rev-vdW-DF2 predicts that CdCl2 sublimation as Cd2Cl4 vapor (2 formula units per gas molecule) (layered structure, space group R-3m, 1 formula unit per primitive cell) (remark: this method missed its lab check on differences between like compounds; this functional's sublimation energies depend on the pseudopotentials) has a static sublimation energy (no vibrations) of 245.7 kJ/mol and a sublimation enthalpy at 298 K of 241.0 kJ/mol.
rev-vdW-DF2 gives solid Ti(C7H7)(C5H4Me) (C7H7 has SMILES C1=CC=C[CH-]C=C1) (P21/c molecular solid, 4 f.u. in each primitive cell, hypothetical packing borrowed from the analogous zirconium compound) (remark: this method missed its lab check on differences between like compounds; this functional's sublimation energies depend on the pseudopotentials) a static sublimation energy (no vibrations) of 103.9 kJ/mol, a sublimation enthalpy at 298 K of 98.2 kJ/mol, an energy to separate the crystal into unrelaxed molecules of 105.4 kJ/mol and an energy change of a free molecule on relaxing from its shape in the crystal of -1.5 kJ/mol.
r2SCAN+rVV10//rev-vdW-DF2 gives solid B3N3H3Br3 (SMILES BrB1NB(Br)NB(Br)N1) (molecular solid crystallizing in Pnma with 4 formula units in the primitive cell) (remark: the same calculation in rev-vdW-DF2 missed its lab check on differences between like compounds) a static sublimation energy (no vibrations) of 93.8 kJ/mol and a sublimation enthalpy at 298 K of 90.2 kJ/mol.
PBE0-D4//rev-vdW-DF2 gives the sublimation of solid VOF3 to gaseous VOF3 (sheet structure in P21/c, primitive cell of 4 formula units) (remark: the same calculation in rev-vdW-DF2 missed its lab check on differences between like compounds; the volume may be wrong, to judge by measurements) a static sublimation energy (no vibrations) of 47.3 kJ/mol, a sublimation enthalpy at 298 K of 42.8 kJ/mol and a D4 dispersion part of the static sublimation energy of 35.9 kJ/mol.
rev-vdW-DF2 gives solid Ru(C5H4Br)(C5H5) (C5H4Br has SMILES Brc1ccc[cH-]1) (2 formula units per primitive cell of the P21/m molecular crystal) (remark: this method missed its lab check on differences between like compounds; this functional's sublimation energies depend on the pseudopotentials) a static sublimation energy (no vibrations) of 98.0 kJ/mol, a sublimation enthalpy at 298 K of 92.7 kJ/mol, an energy to separate the crystal into unrelaxed molecules of 98.9 kJ/mol and an energy change of a free molecule on relaxing from its shape in the crystal of -0.8 kJ/mol.
r2SCAN-D4//rev-vdW-DF2 predicts that solid Ti(C6H10NO2)2(OtBu)2 (C6H10NO2 has SMILES CC([O-])=CC(=O)N(C)C) (2 formula units per primitive cell of the C2/c molecular crystal) (remark: the same calculation in rev-vdW-DF2 missed its lab check on differences between like compounds) has a static sublimation energy (no vibrations) of 140.0 kJ/mol, a sublimation enthalpy at 298 K (estimated as the static energy minus 2RT) of 135.1 kJ/mol and a D4 dispersion part of the static sublimation energy of 87.2 kJ/mol.
PBE0-D4//rev-vdW-DF2 gives the sublimation 1/2 Ir2(cod)2(OEt)2(s) → IrC10H17O(g) (2 formula units per primitive cell of the P2/c molecular crystal) (remark: the same calculation in rev-vdW-DF2 missed its lab check on differences between like compounds) a static sublimation energy (no vibrations) of 212.0 kJ/mol and a sublimation enthalpy at 298 K (estimated as the static energy minus 2RT) of 207.1 kJ/mol.
PBE0-D4//rev-vdW-DF2 predicts that solid Ga(C9H21Sb)(tBu)3 (C9H21Sb has SMILES C[CH](C)[Sb]([CH](C)C)[CH](C)C) (molecular crystal, space group P21/c, 4 formula units per primitive cell) (remark: the same calculation in rev-vdW-DF2 missed its lab check on differences between like compounds) has a static sublimation energy (no vibrations) of 109.9 kJ/mol, a sublimation enthalpy at 298 K (estimated as the static energy minus 2RT) of 104.9 kJ/mol and a D4 dispersion part of the static sublimation energy of 128.8 kJ/mol.
r2SCAN-D4//rev-vdW-DF2 gives the sublimation 1/2 Zn2(C6H12NS2)4(s) → ZnC12H24N2S4(g) (C6H12NS2 has SMILES CCN(C(=S)[S-])C(C)C) (2 formula units per primitive cell of the P21/c molecular crystal) (remark: the same calculation in rev-vdW-DF2 missed its lab check on differences between like compounds) a static sublimation energy (no vibrations) of 148.8 kJ/mol and a sublimation enthalpy at 298 K of 146.1 kJ/mol.
r2SCAN+rVV10//rev-vdW-DF2 predicts that solid Sr(C9H23N3)(C2H12B2N)2 (C9H23N3 has SMILES CN(C)CCN(C)CCN(C)C, C2H12B2N has SMILES [BH3-][N+]([BH3-])(C)C) (P21/c molecular solid, 4 f.u. in each primitive cell, hypothetical packing borrowed from the analogous barium compound) (remark: the same calculation in rev-vdW-DF2 missed its lab check on differences between like compounds) has a static sublimation energy (no vibrations) of 150.9 kJ/mol and a sublimation enthalpy at 298 K (estimated as the static energy minus 2RT) of 146.0 kJ/mol.
r2SCAN+rVV10//rev-vdW-DF2 gives the sublimation Ga2(C8H18As)2(Et)4(s) → Ga2(C8H18As)2(Et)4(g) (C8H18As has SMILES CC(C)(C)[As-]C(C)(C)C) (P2/c molecular solid, 2 f.u. in each primitive cell, hypothetical packing borrowed from the analogous indium compound) (remark: the same calculation in rev-vdW-DF2 missed its lab check on differences between like compounds) a static sublimation energy (no vibrations) of 157.1 kJ/mol and a sublimation enthalpy at 298 K of 154.2 kJ/mol.
rev-vdW-DF2 predicts that solid In(hfac)3 (P21/c molecular solid, 4 f.u. in each primitive cell, hypothetical packing borrowed from the analogous chromium compound) (remark: this method missed its lab check on differences between like compounds; this functional's sublimation energies depend on the pseudopotentials) has a static sublimation energy (no vibrations) of 122.0 kJ/mol, a sublimation enthalpy at 298 K (estimated as the static energy minus 2RT) of 117.0 kJ/mol, an energy to separate the crystal into unrelaxed molecules of 128.5 kJ/mol and an energy change of a free molecule on relaxing from its shape in the crystal of -6.5 kJ/mol.